First-principles data

Formula	Space group	Case	Method	Index of refraction at λ = 193 nm (if hν is below the direct bandgap)	Double refraction at 193 nm (if that is longer than the direct-gap wavelength)
MgZnAl4O8	R-3m	gap: G0W0, wavelength: 193, thickness: 500	r2SCAN with independent particles and G0W0's gap, at 193 nm	1.78	0.002